Computed values

formula	symmetry	theory	energy of mixing from RbAsO2 and CsAsO2 in the Pbcm structure [meV/atom]
RbCs₃As₄O₈	Pm	PBEsol	2.913